Calculated properties

Formula	Symmetry	Case	Theory	Remark	Result
splitting of adsorbed C2H6 into adsorbed C2H5 and one hydrogen adatom on the silicon-terminated (10-11) plane of hexagonal MoSi2	-	-	optB88-vdW//rev-vdW-DF2	the same calculation in rev-vdW-DF2 missed its lab check	activation barrier from the adsorbed reactant 1.49 eV; energy of the transition state relative to the gas-phase reactant 1.18 eV
the gas-phase dissociative ionization e⁻ + BCl2(NSi2H6) → BCl2⁺ + NSi2H6 + 2 e⁻	-	-	B2GP-PLYP-D3(BJ)//ωB97X-D3(BJ)	not checked against measurements	thermochemical threshold energy at 0 K 13.16 eV
Si dangling orbital (•Si≡Ge2O) in the near-interface region of HfO2/SiO2 on (001)-oriented Si0.75Ge0.25 strained to the Si lattice	-	0.4 Å into the Si0.75Ge0.25 from interface 4, the lower (001) face of Si0.75Ge0.25 against SiO2, total charge 0, reaction: Si-F + H2O → Si-OH + HF	HSE06 + transition-state theory with a kT/h prefactor	one path at one site in one model; the molecule starts bonded to another atom; not checked against measurements	log10 of the zero-point-corrected forward rate per second (at 125 °C) -16.8; log10 of the zero-point-corrected forward rate per second (at 400 °C) -4.4
Si2N2O	Cmc21	O on N's site next to a vacancy of Si, charge -2, spin 1/2, about C1 symmetry, nucleus: Si with 2 O at 1.65 to 1.67 Å and 2 N at 1.66 to 1.75 Å, part of the defect, 1.66 Å from the atom with the most spin	PBEsol on HSE06 geometries	the isotropic part lacks core polarization	isotropic ²⁹Si hyperfine coupling a 13.7 MHz; axial ²⁹Si hyperfine coupling b (A∥ = a + 2b) -2.25 MHz